Calculated properties

The neutral hydrogen interstitial (Hᵢ) in Bi₂SO₅ [Aem2] (32-atom host supercell, chemical potentials taken from the elemental phases) was studied in vdW-DF-cx (remark: doubtful: it includes the strain energy of another functional's geometry), where its formation enthalpy equals 2.2 eV.
OsFe₂NiB₄ (osmium iron nickel boride) [Pm] was studied in MS2, where its total magnetic moment per atom equals 0.4 μ_B/atom.
Within WC, the (11-20) surface of Mn2SbBi [P-6m2] (6.3 Å film) is found to have a work function Φ of 4.2 eV.
Within DFT (PBE), ordered Mg₀.₅Cd₀.₂₅Zn₀.₂₅O [P3m1] is found to have a direction-averaged hole mass mh (harmonic mean) of 1.098 m_0, a Voigt–Reuss–Hill shear modulus of 35.57 GPa, a Young's modulus (Voigt–Reuss–Hill average) of 95.97 GPa, a c11 of 150.0 GPa and a c12 of 77.52 GPa.
Within DFT (PBEsol), a neutral oxygen-site vacancy (V_O) (site 3 of 4) in ordered Hf₀.₅Zr₀.₅O₂ [Pmmn] (48-atom host supercell, chemical potentials taken from the elemental phases) (remark: doubtful: it includes the strain energy of another functional's geometry) is found to have a formation enthalpy of 6.3 eV.
Within LAK, the (100) facet of YTeF [P4/nmm] (12.2 Å slab) (remark: doubtful: it includes the strain energy of another functional's geometry) is found to have a γ_surf of 0.5 J/m².
HfNbCN [P4/mmm] was studied in DFT (PBE), where its E_form equals -1.1 eV atom⁻¹.
Within DFT-LDA, a two-dimensional structure of BP [Fmm2] (1-layer) is found to have a valence band maximum below the vacuum level of 5.3 eV.
A neutral In vacancy (site 3 of 4) in In4AlAs2Sb3 [Cm] (30-atom cell) was studied in DFT (PBE) (remark: doubtful), where its net magnetic moment of the simulation cell (spin only) equals 0.349 μ_B and its largest local magnetic moment (spin contribution) equals 0.099 μ_B.
Within DFT (PBE), the (100) facet of ordered Zr₀.₅Ti₀.₅Si [Pmn2₁] (7.5 Å slab) is found to have a γ_surf of 1.8 J/m².
A two-dimensional structure of ordered GeS₀.₅Se₀.₅ [Pmc2₁] (1-layer) was studied in HSE06 hybrid DFT, where its electron affinity χ equals 3.0 eV.
Within DFT-LDA, the (100) facet of IrNiGe₂ (iridium nickel germanide) [Pmn2₁] (7.3 Å slab) (remark: doubtful: it includes the strain energy of another functional's geometry) is found to have a γ_surf of 1.9 J/m².